formula; case; method; remark; energy of the product state with respect to the non-interacting reactants [eV]
Si(110), with one H on each top Si atom; "etch step (*Si)(*SiH)SiH2 + H(g) → (*Si)SiH3 + *SiH• (H• breaking the Si-Si chain bond; once the site has reacted with 1 H2), 1.25 nm² cell"; HSE06-D3(BJ)//r2SCAN+rVV10 with a CCSD(T) cluster correction; not checked against measurements; -0.95